Relaxed structures from a DFT study of these cases, among others:
- the reaction HF(g) → HF(surface, split or whole) on Si(111), with one H on each top Si atom, after adsorbing 0.9 HF per nm²
- the removal of one surface atom as SiF(g) on Si(111), with one H on each top Si atom, after adsorbing 0.9 HF per nm²
- the removal of one surface atom as SiH(g) on Si(111), with one H on each top Si atom
- the reaction HF(g) → HF(surface, split or whole) on Si(111), with one H on each top Si atom, after adsorbing 1.7 HF per nm²
- the removal of one surface atom as SiHF2(g) on Si(111), with one H on each top Si atom, after adsorbing 1.7 HF per nm²
- the removal of one surface atom as SiF2(g) on Si(111), with one H on each top Si atom, after adsorbing 1.7 HF per nm²
- the reaction HF(g) → HF(surface, split or whole) on Si(111), with one H on each top Si atom, after adsorbing 2.6 HF per nm²
- the removal of one surface atom as SiF3(g) on Si(111), with one H on each top Si atom, after adsorbing 2.6 HF per nm²

They can include metastable forms and reference structures, such as a clean host or a free molecule. Learned potentials proposed many of the starting structures, and made any amorphous part.

The surface at one coverage (FH19Si54), relaxed in r2SCAN+rVV10 with the first 27 atoms held:
74
Lattice="11.531 0 0 -5.7655 9.9861 0 0 0 30" pbc="T T F"
H 1.922 1.11 2
H 5.765 1.11 2
H 9.609 1.11 2
H 0 4.438 2
H 3.844 4.438 2
H 7.687 4.438 2
H -1.922 7.767 2
H 1.922 7.767 2
H 5.766 7.767 2
Si 1.922 1.11 3.496
Si 5.765 1.11 3.496
Si 9.609 1.11 3.496
Si 0 4.438 3.496
Si 3.844 4.438 3.496
Si 7.687 4.438 3.496
Si -1.922 7.767 3.496
Si 1.922 7.767 3.496
Si 5.766 7.767 3.496
Si 0 0 4.28
Si 3.844 0 4.28
Si 7.687 0 4.28
Si -1.922 3.329 4.28
Si 1.922 3.329 4.28
Si 5.766 3.329 4.28
Si -3.844 6.657 4.28
Si 0 6.657 4.28
Si 3.844 6.657 4.28
Si 0.001 0.002 6.636
Si 3.843 0.003 6.629
Si 7.685 0.002 6.636
Si 1.923 3.329 6.629
Si 5.764 3.329 6.629
Si 9.609 3.314 6.622
Si 0.014 6.667 6.622
Si 3.843 6.657 6.635
Si 7.673 6.667 6.622
Si -1.923 5.549 7.332
Si 0.001 2.226 7.421
Si 3.843 2.22 7.421
Si 7.685 2.226 7.421
Si 1.917 5.546 7.421
Si 5.769 5.546 7.421
Si -3.839 8.877 7.421
Si -0.006 8.877 7.421
Si 3.843 8.878 7.419
H -1.923 5.55 8.838
Si -0.013 2.234 9.77
Si 3.843 2.221 9.772
Si 7.699 2.234 9.77
Si 1.904 5.554 9.77
Si 5.782 5.554 9.77
Si -3.839 8.861 9.77
Si -0.006 8.861 9.77
Si 3.843 8.879 9.769
Si 1.912 1.107 10.515
Si 5.774 1.107 10.515
Si 9.608 1.109 10.533
Si 3.843 4.45 10.514
Si 1.923 7.77 10.533
Si 5.763 7.77 10.533
Si 0.103 4.38 10.731
Si 7.583 4.38 10.731
Si -1.923 7.889 10.731
Si -1.922 5.55 11.187
H 1.903 1.101 12.009
H 5.782 1.101 12.009
H 9.608 1.113 12.028
H 3.843 4.461 12.009
H 1.92 7.769 12.028
H 5.765 7.769 12.028
H 0.573 4.109 12.128
H 7.112 4.109 12.128
H -1.922 8.432 12.128
F -1.922 5.55 12.81

The surface at one coverage (F2H20Si54), relaxed in r2SCAN+rVV10 with the first 27 atoms held:
76
Lattice="11.531 0 0 -5.7655 9.9861 0 0 0 30" pbc="T T F"
H 1.922 1.11 2
H 5.765 1.11 2
H 9.609 1.11 2
H 0 4.438 2
H 3.844 4.438 2
H 7.687 4.438 2
H -1.922 7.767 2
H 1.922 7.767 2
H 5.766 7.767 2
Si 1.922 1.11 3.496
Si 5.765 1.11 3.496
Si 9.609 1.11 3.496
Si 0 4.438 3.496
Si 3.844 4.438 3.496
Si 7.687 4.438 3.496
Si -1.922 7.767 3.496
Si 1.922 7.767 3.496
Si 5.766 7.767 3.496
Si 0 0 4.28
Si 3.844 0 4.28
Si 7.687 0 4.28
Si -1.922 3.329 4.28
Si 1.922 3.329 4.28
Si 5.766 3.329 4.28
Si -3.844 6.657 4.28
Si 0 6.657 4.28
Si 3.844 6.657 4.28
Si 0.001 0 6.631
Si 3.843 0 6.631
Si 7.687 0.001 6.626
Si -1.923 3.329 6.634
Si 1.922 3.329 6.63
Si 5.766 3.329 6.634
Si -3.844 6.658 6.635
Si -0.002 6.658 6.626
Si 3.845 6.658 6.626
Si -0.002 2.22 7.415
Si 3.845 2.22 7.415
Si 7.687 2.217 7.42
Si -1.921 5.548 7.421
Si 1.922 5.549 7.409
Si 5.765 5.549 7.421
Si -3.844 8.876 7.42
Si 0 8.877 7.413
Si 3.843 8.877 7.413
Si 7.687 2.089 9.765
Si -0.009 2.224 9.767
Si 3.852 2.224 9.767
Si -1.81 5.615 9.767
Si 1.922 5.553 9.758
Si 5.654 5.616 9.768
Si -3.844 8.867 9.773
Si 0.001 8.877 9.763
Si 3.843 8.877 9.762
H 7.686 3.434 10.363
H 6.815 4.941 10.37
H 8.56 4.94 10.369
Si 1.921 1.112 10.508
Si 5.748 1.077 10.545
Si 9.626 1.078 10.545
Si 0.039 4.441 10.538
Si 3.806 4.441 10.538
Si -1.901 7.8 10.549
Si 1.922 7.769 10.531
Si 5.745 7.801 10.549
H 5.754 1.075 12.039
H 9.62 1.075 12.039
H 0.046 4.446 12.034
H 3.798 4.446 12.034
H -1.892 7.793 12.042
H 1.923 7.766 12.026
H 5.736 7.795 12.042
Si 1.92 1.127 12.841
F 0.64 0.347 13.381
F 3.193 0.337 13.382
H 1.926 2.459 13.486

The surface at one coverage (F2H20Si54), relaxed in r2SCAN+rVV10 with the first 27 atoms held:
76
Lattice="11.531 0 0 -5.7655 9.9861 0 0 0 30" pbc="T T F"
H 1.922 1.11 2
H 5.765 1.11 2
H 9.609 1.11 2
H 0 4.438 2
H 3.844 4.438 2
H 7.687 4.438 2
H -1.922 7.767 2
H 1.922 7.767 2
H 5.766 7.767 2
Si 1.922 1.11 3.496
Si 5.765 1.11 3.496
Si 9.609 1.11 3.496
Si 0 4.438 3.496
Si 3.844 4.438 3.496
Si 7.687 4.438 3.496
Si -1.922 7.767 3.496
Si 1.922 7.767 3.496
Si 5.766 7.767 3.496
Si 0 0 4.28
Si 3.844 0 4.28
Si 7.687 0 4.28
Si -1.922 3.329 4.28
Si 1.922 3.329 4.28
Si 5.766 3.329 4.28
Si -3.844 6.657 4.28
Si 0 6.657 4.28
Si 3.844 6.657 4.28
Si -0.001 0.001 6.636
Si 3.847 0.003 6.633
Si 7.685 -0.001 6.627
Si -1.92 3.328 6.626
Si 1.921 3.33 6.636
Si 5.764 3.328 6.624
Si -3.842 6.658 6.626
Si 0.001 6.657 6.63
Si 3.843 6.657 6.631
Si -0.001 2.22 7.425
Si 3.844 2.222 7.423
Si 7.686 2.219 7.407
Si -1.921 5.546 7.412
Si 1.922 5.548 7.424
Si 5.767 5.547 7.411
Si -3.84 8.878 7.414
Si 0 8.875 7.418
Si 3.84 8.877 7.414
Si 7.678 2.22 9.754
Si -0.116 2.282 9.773
Si 3.954 2.289 9.77
Si -1.921 5.541 9.762
Si 1.924 5.548 9.777
Si 5.771 5.54 9.761
Si -3.832 8.746 9.759
Si -0.002 8.876 9.768
Si 3.833 8.882 9.764
H 1.929 0.098 10.372
H 1.037 1.594 10.375
H 2.782 1.628 10.366
Si 5.798 1.105 10.54
Si 9.562 1.111 10.538
Si 7.691 4.433 10.535
Si -0.014 4.47 10.547
Si 3.863 4.475 10.549
Si -1.898 7.727 10.543
Si 5.745 7.74 10.512
Si 1.917 7.767 10.536
H 5.811 1.113 12.035
H 9.552 1.111 12.034
H 7.691 4.418 12.028
H -0.029 4.474 12.041
H 3.879 4.475 12.043
H -1.905 7.726 12.038
H 1.914 7.777 12.03
Si 5.801 7.794 12.842
F 6.975 6.857 13.373
F 4.445 7.209 13.439
H 6.005 9.132 13.442

The surface at one coverage (F3H21Si54), relaxed in r2SCAN+rVV10 with the first 27 atoms held:
78
Lattice="11.531 0 0 -5.7655 9.9861 0 0 0 30" pbc="T T F"
H 1.922 1.11 2
H 5.765 1.11 2
H 9.609 1.11 2
H 0 4.438 2
H 3.844 4.438 2
H 7.687 4.438 2
H -1.922 7.767 2
H 1.922 7.767 2
H 5.766 7.767 2
Si 1.922 1.11 3.496
Si 5.765 1.11 3.496
Si 9.609 1.11 3.496
Si 0 4.438 3.496
Si 3.844 4.438 3.496
Si 7.687 4.438 3.496
Si -1.922 7.767 3.496
Si 1.922 7.767 3.496
Si 5.766 7.767 3.496
Si 0 0 4.28
Si 3.844 0 4.28
Si 7.687 0 4.28
Si -1.922 3.329 4.28
Si 1.922 3.329 4.28
Si 5.766 3.329 4.28
Si -3.844 6.657 4.28
Si 0 6.657 4.28
Si 3.844 6.657 4.28
Si 3.861 0.01 6.61
Si 11.529 0.001 6.627
Si -1.921 3.329 6.64
Si 1.919 3.329 6.631
Si 5.762 3.327 6.636
Si -0.002 6.655 6.631
Si 3.837 6.653 6.631
Si 7.687 6.655 6.627
Si 1.918 9.983 6.636
Si 0.005 2.211 7.423
Si 3.834 2.214 7.422
Si 7.685 2.218 7.424
Si 1.917 5.545 7.428
Si -1.927 5.557 7.424
Si 5.763 5.552 7.414
Si -3.822 8.889 7.353
Si -0.01 8.871 7.421
Si 3.846 8.872 7.413
H -3.752 8.929 8.842
Si -0.011 2.205 9.772
Si 3.841 2.206 9.773
Si 7.681 2.215 9.776
Si -1.94 5.545 9.773
Si 1.905 5.54 9.781
Si 5.752 5.513 9.763
Si -0.012 8.881 9.772
Si 3.811 8.883 9.762
Si 5.76 1.107 10.548
Si 9.602 1.106 10.549
Si -0.033 4.419 10.51
Si 3.838 4.419 10.517
Si 7.68 4.432 10.55
Si 1.904 7.775 10.516
H -4.681 8.384 10.462
Si 5.582 7.659 10.652
Si 1.914 1.454 10.862
Si -1.617 7.583 10.87
H 1.916 0.006 11.151
H -2.865 8.306 11.187
H 5.759 1.105 12.043
H 9.602 1.099 12.043
H -0.044 4.41 12.004
H 3.864 4.408 12.01
H 7.674 4.434 12.043
H 1.905 7.804 12.008
H 1.917 2.157 12.178
H -0.986 7.223 12.173
Si 5.406 7.558 12.964
F 4.098 6.835 13.48
F 6.631 6.783 13.597
F 5.407 9.007 13.599

The surface at one coverage (F4H22Si54), relaxed in r2SCAN+rVV10 with the first 27 atoms held:
80
Lattice="11.531 0 0 -5.7655 9.9861 0 0 0 30" pbc="T T F"
H 1.922 1.11 2
H 5.765 1.11 2
H 9.609 1.11 2
H 0 4.438 2
H 3.844 4.438 2
H 7.687 4.438 2
H -1.922 7.767 2
H 1.922 7.767 2
H 5.766 7.767 2
Si 1.922 1.11 3.496
Si 5.765 1.11 3.496
Si 9.609 1.11 3.496
Si 0 4.438 3.496
Si 3.844 4.438 3.496
Si 7.687 4.438 3.496
Si -1.922 7.767 3.496
Si 1.922 7.767 3.496
Si 5.766 7.767 3.496
Si 0 0 4.28
Si 3.844 0 4.28
Si 7.687 0 4.28
Si -1.922 3.329 4.28
Si 1.922 3.329 4.28
Si 5.766 3.329 4.28
Si -3.844 6.657 4.28
Si 0 6.657 4.28
Si 3.844 6.657 4.28
Si -0.005 0.009 6.625
Si 3.841 0.003 6.633
Si -1.92 3.329 6.632
Si 1.924 3.337 6.632
Si 5.753 3.322 6.631
Si 7.691 6.647 6.612
Si 0.01 6.662 6.628
Si 3.847 6.667 6.632
Si 1.911 9.98 6.63
Si 0.007 2.224 7.419
Si 3.83 2.216 7.439
Si 7.681 2.216 7.402
Si 5.771 5.548 7.397
Si -1.915 5.558 7.399
Si 1.931 5.556 7.425
Si -3.852 8.864 7.366
Si -0.014 8.873 7.432
Si 3.844 8.89 7.415
H -3.86 8.821 8.856
Si 7.666 2.193 9.747
Si -1.898 5.545 9.74
Si 5.826 5.497 9.737
Si 3.833 2.237 9.801
Si -0.013 2.259 9.768
Si 1.951 5.574 9.777
Si -0.003 8.874 9.788
Si 3.825 8.969 9.761
H 5.991 6.867 10.281
H 5.086 8.393 10.287
Si 9.591 1.169 10.541
Si 7.729 4.395 10.473
Si 0.014 4.464 10.511
Si 3.881 4.472 10.541
Si 1.952 7.798 10.536
Si 5.747 1.105 10.554
H -3.952 9.858 10.687
Si 1.881 1.352 10.772
Si -1.685 7.597 10.823
H -2.985 8.284 10.993
H 5.779 1.109 12.047
H 9.569 1.164 12.034
H -0.033 4.468 12.002
H 3.907 4.485 12.031
H 1.935 7.797 12.03
H -1.162 7.278 12.184
Si 7.699 4.447 12.784
Si 1.856 1.752 13.084
F 7.617 5.933 13.32
F 1.985 3.317 13.405
F 6.457 3.672 13.384
F 8.992 3.8 13.425
H 2.997 1.061 13.735
H 0.582 1.271 13.673

The surface at one coverage (F6H24Si54), relaxed in r2SCAN+rVV10 with the first 27 atoms held:
84
Lattice="11.531 0 0 -5.7655 9.9861 0 0 0 30" pbc="T T F"
H 1.922 1.11 2
H 5.765 1.11 2
H 9.609 1.11 2
H 0 4.438 2
H 3.844 4.438 2
H 7.687 4.438 2
H -1.922 7.767 2
H 1.922 7.767 2
H 5.766 7.767 2
Si 1.922 1.11 3.496
Si 5.765 1.11 3.496
Si 9.609 1.11 3.496
Si 0 4.438 3.496
Si 3.844 4.438 3.496
Si 7.687 4.438 3.496
Si -1.922 7.767 3.496
Si 1.922 7.767 3.496
Si 5.766 7.767 3.496
Si 0 0 4.28
Si 3.844 0 4.28
Si 7.687 0 4.28
Si -1.922 3.329 4.28
Si 1.922 3.329 4.28
Si 5.766 3.329 4.28
Si -3.844 6.657 4.28
Si 0 6.657 4.28
Si 3.844 6.657 4.28
Si -0.002 0.009 6.624
Si 7.676 0.024 6.638
Si -1.926 3.336 6.642
Si 1.917 3.321 6.631
Si 5.741 3.322 6.642
Si 7.694 6.642 6.606
Si 0.007 6.655 6.637
Si 3.841 6.677 6.618
Si -1.914 9.972 6.63
Si -0.003 2.221 7.429
Si 3.819 2.194 7.437
Si 7.671 2.25 7.446
Si 1.942 5.543 7.4
Si -1.925 5.558 7.431
Si 5.763 5.557 7.368
Si -3.846 8.853 7.353
Si 0.008 8.87 7.435
Si 3.837 8.898 7.392
H -3.832 8.775 8.839
H 5.801 5.59 8.863
Si 1.983 5.56 9.741
Si 3.916 8.908 9.725
Si 3.777 2.077 9.797
Si 7.641 2.24 9.807
Si -0.037 2.271 9.781
Si -1.887 5.571 9.78
Si 0.095 8.855 9.788
H 5.196 8.257 10.123
Si 9.585 1.121 10.52
Si 0.044 4.491 10.492
Si 2.047 7.767 10.529
H -4.153 9.736 10.518
Si 5.755 1.074 10.575
Si 1.798 1.201 10.741
Si 3.659 4.234 10.69
H 4.999 4.87 10.662
Si 8.09 4.254 10.948
Si -1.583 7.621 10.855
H -2.834 8.392 11.038
H 6.007 6.769 11.321
H 9.576 1.101 12.014
H 0.035 4.522 11.983
H 2.028 7.763 12.022
H 5.757 1.074 12.068
H 8.92 3.757 12.095
Si 6.738 5.768 12.113
F 3.253 4.073 12.241
H -1.039 7.295 12.203
F 5.546 8.829 12.849
F -3.729 6.569 12.994
Si 1.758 1.46 13.079
F 5.763 5.076 13.157
H 1.241 2.779 13.508
H 3.103 1.225 13.662
Si -5.457 9.838 13.957
F 10.547 0.511 14.584
F -4.795 8.953 15.082

The surface at one coverage (F6H24Si54), relaxed in r2SCAN+rVV10 with the first 27 atoms held:
84
Lattice="11.531 0 0 -5.7655 9.9861 0 0 0 30" pbc="T T F"
H 1.922 1.11 2
H 5.765 1.11 2
H 9.609 1.11 2
H 0 4.438 2
H 3.844 4.438 2
H 7.687 4.438 2
H -1.922 7.767 2
H 1.922 7.767 2
H 5.766 7.767 2
Si 1.922 1.11 3.496
Si 5.765 1.11 3.496
Si 9.609 1.11 3.496
Si 0 4.438 3.496
Si 3.844 4.438 3.496
Si 7.687 4.438 3.496
Si -1.922 7.767 3.496
Si 1.922 7.767 3.496
Si 5.766 7.767 3.496
Si 0 0 4.28
Si 3.844 0 4.28
Si 7.687 0 4.28
Si -1.922 3.329 4.28
Si 1.922 3.329 4.28
Si 5.766 3.329 4.28
Si -3.844 6.657 4.28
Si 0 6.657 4.28
Si 3.844 6.657 4.28
Si 0.002 0.003 6.634
Si 3.835 0.014 6.612
Si -1.921 3.336 6.639
Si 1.912 3.341 6.64
Si 5.762 3.332 6.627
Si -0.007 6.65 6.638
Si -3.84 6.655 6.634
Si 3.85 6.655 6.639
Si 1.924 9.968 6.608
Si -0.006 2.219 7.432
Si 3.838 2.226 7.404
Si 7.685 2.194 7.352
Si 5.775 5.545 7.43
Si 1.923 5.562 7.44
Si -3.833 8.879 7.403
Si -0.014 8.884 7.36
Si 3.842 8.88 7.415
Si -1.927 5.553 7.455
H 7.685 2.107 8.838
H -0.033 8.92 8.849
Si 3.908 2.208 9.749
Si -3.835 8.891 9.746
Si 0.029 2.235 9.789
Si 1.945 5.534 9.8
Si -1.907 5.559 9.821
Si 5.766 5.573 9.784
Si 3.882 8.885 9.761
H 5.146 1.486 10.174
H 7.567 3.141 10.449
Si 1.977 1.124 10.508
Si 3.875 4.41 10.544
Si 5.784 7.792 10.494
Si 0.015 4.445 10.583
Si 7.669 4.594 10.71
H 0.921 8.478 10.666
Si 9.903 0.946 10.848
Si -2.149 7.682 10.806
Si 2.163 7.674 10.754
H -0.912 8.481 10.941
H 8.61 1.642 11.034
H 3.852 4.399 12.034
H 5.788 7.834 11.986
F 1.964 1.11 12.123
H 0.022 4.429 12.075
H 10.437 0.618 12.201
H -2.654 7.424 12.187
F 5.531 2.266 12.883
Si 7.597 4.787 13.051
Si 2.49 7.486 13.068
F 3.803 6.656 13.42
H 6.725 5.895 13.51
H -2.579 4.93 13.643
F 1.26 6.659 13.654
F 7.81 1.62 13.764
Si 6.719 2.768 13.804
H 2.564 8.766 13.802
F 6.161 2.813 15.279

The surface at one coverage (F6H24Si54), relaxed in r2SCAN+rVV10 with the first 27 atoms held:
84
Lattice="11.531 0 0 -5.7655 9.9861 0 0 0 30" pbc="T T F"
H 1.922 1.11 2
H 5.765 1.11 2
H 9.609 1.11 2
H 0 4.438 2
H 3.844 4.438 2
H 7.687 4.438 2
H -1.922 7.767 2
H 1.922 7.767 2
H 5.766 7.767 2
Si 1.922 1.11 3.496
Si 5.765 1.11 3.496
Si 9.609 1.11 3.496
Si 0 4.438 3.496
Si 3.844 4.438 3.496
Si 7.687 4.438 3.496
Si -1.922 7.767 3.496
Si 1.922 7.767 3.496
Si 5.766 7.767 3.496
Si 0 0 4.28
Si 3.844 0 4.28
Si 7.687 0 4.28
Si -1.922 3.329 4.28
Si 1.922 3.329 4.28
Si 5.766 3.329 4.28
Si -3.844 6.657 4.28
Si 0 6.657 4.28
Si 3.844 6.657 4.28
Si -0.003 0.009 6.636
Si 3.859 0.006 6.618
Si 7.686 0.004 6.634
Si 1.918 3.324 6.627
Si 5.767 3.322 6.634
Si 9.605 3.329 6.644
Si -0.007 6.655 6.627
Si 3.843 6.658 6.613
Si 7.688 6.65 6.636
Si 0.003 2.228 7.438
Si 3.836 2.22 7.412
Si 7.686 2.218 7.445
Si -1.918 5.549 7.439
Si 1.923 5.549 7.375
Si 5.75 5.547 7.4
Si -3.829 8.885 7.365
Si 0.002 8.867 7.412
Si 3.841 8.867 7.4
H 1.941 5.558 8.868
H -3.778 8.916 8.857
Si 5.725 5.523 9.738
Si 3.829 8.873 9.737
Si -0.01 2.201 9.793
Si 3.844 2.185 9.751
Si 7.68 2.215 9.805
Si -1.971 5.558 9.794
Si -0.005 8.876 9.752
Si 5.742 1.085 10.525
Si 9.619 1.075 10.526
Si 7.639 4.463 10.526
H -4.685 8.348 10.591
Si 5.558 7.639 10.687
Si 4.117 4.235 10.796
Si -0.311 4.276 10.791
Si 1.916 8.104 10.792
Si 1.929 1.454 10.863
H 0.958 5.031 10.864
Si -1.608 7.604 10.867
H 2.84 4.942 11.012
H 1.922 6.644 11.003
H 1.898 0.005 11.136
H -2.853 8.343 11.155
H 9.647 0.998 12.013
H 5.708 1.067 12.018
H 7.59 4.526 12.013
H 4.69 3.929 12.139
H 1.927 8.748 12.138
H 1.977 2.152 12.177
H -0.977 7.275 12.175
Si 5.176 7.422 12.969
Si -0.833 3.961 13.055
F 9.341 3.189 13.302
F 3.841 6.632 13.279
F 6.353 6.642 13.676
F 5.057 8.83 13.672
F 0.289 3.134 13.798
F -0.959 5.337 13.82
